At the HSE level, Ge on Si's site next to a vacancy of O in alpha-quartz SiO2 [P3221] (charge -1, spin 1/2, about C1 symmetry, nucleus: O with 2 Si at 1.60 to 1.66 Å, 3.45 Å from the atom with the most spin) (remark: a lower, rearranged state exists) shows a ¹⁷O A_iso of -33.0 MHz, a ¹⁷O anisotropic hfi parameter (A∥ − a)/2 of -1.97 MHz, a ¹⁷O quadrupole coupling constant of -5.64 MHz, a η_Q of 0.11, a site spin magnetisation (Voronoi-cell integration) of 0.013 electrons and a N_s↑ − N_s↓ in the atom's PAW sphere of 0.003 electrons.
According to DD-PBE0 on HSE06 geometries, La on Hf's site in monoclinic HfO2 [P21/c] (charge 0, spin 1/2, about C1 symmetry, nucleus: O with 3 Hf at 2.05 to 2.14 Å, 4.93 Å from the atom with the most spin) has a ¹⁷O A_iso of -2.10 MHz, a ¹⁷O anisotropic hfi parameter (A∥ − a)/2 of -2.69 MHz, a ¹⁷O quadrupole coupling constant of 0.76 MHz and a site spin magnetisation (Voronoi-cell integration) of 0.015 electrons.
According to PBEsol on HSE06 geometries, N substituting for O in alpha-alumina (charge 0, spin 1/2, about C2 symmetry, nucleus: O with 4 Al at 1.85 to 1.98 Å, 2.73 Å from the atom with the most spin, mean of 2 alike) has a ¹⁷O A_iso of -1.18 MHz, a ¹⁷O anisotropic hfi parameter (A∥ − a)/2 of -3.12 MHz, a ¹⁷O quadrupole coupling constant of 2.26 MHz and a site spin magnetisation (Voronoi-cell integration) of 0.017 electrons.
At the PBEsol on HSE06 geometries level, S substituting for O in IGZO (InGaZnO4) [P2/m, #10] (Ga and Zn ordered in rows, charge +1, spin 1/2, on the O site with 2 Ga and 2 Zn at a mean 2.03 Å, about Cs symmetry, nucleus: O with 2 Ga at 1.89 Å and 1 Zn at 2.02 Å, 2.92 Å from the atom with the most spin) (remark: this charge is never the stable one) shows a ¹⁷O A_iso of -12.7 MHz, a ¹⁷O anisotropic hfi parameter (A∥ − a)/2 of -6.04 MHz, a ¹⁷O quadrupole coupling constant of 6.13 MHz and a site spin magnetisation (Voronoi-cell integration) of 0.037 electrons.